DFT results

Q: What does r2SCAN+rVV10 give for MnLu₂Se₄ spinel?
A: The electrons per atom (filled shells, Lu 5d) is 1.9, the electrons per atom (filled shells, Lu 4f) is 14, the band centre from the valence band top (filled shells, Lu 4f) is -4.33 eV, the electrons per atom (filled shells, Mn 3d) is 5.3, the band centre from the valence band top (filled shells, Mn 3d) is -2.78 eV and the electrons per atom (filled shells, Se 4p) is 4.8.